{"formula": "YBi₂Cu₃O₆", "sg": "No. 12", "xc": "r2SCAN", "remark": "doubtful: the cell and its end members may not have kept one structure", "ΔE_mix vs. R3̄m YCuO₂ and R3̄m BiCuO₂ [meV atom⁻¹]": -9.834}